First-principles data

[optB88-vdW//rev-vdW-DF2] the reaction Al(CH3)2ClF* → Al(CH3)2Cl* + F* on Al-terminated γ-TiAl(110) (remark: the same calculation in rev-vdW-DF2 missed its lab check): activation barrier from the adsorbed reactant = 1.19 eV
[rev-vdW-DF2] the reaction CHNH* → CH* + NH* on Si-terminated CoSi2(111) (remark: this method missed its lab check): activation barrier from the adsorbed reactant = 1.43 eV